tetragonal Ni5GaP (nickel gallium phosphide) [P4/mmm, No. 123] by HSE12 => density of states within about 0.2 eV of the Fermi energy 0.085 states/eV per atom
orthorhombic HfMo5 intermetallic [Cmmm, No. 65], with the lattice vectors of TiMo5 by HSE06 => density of states within about 0.2 eV of the Fermi energy 0.352 states/eV per atom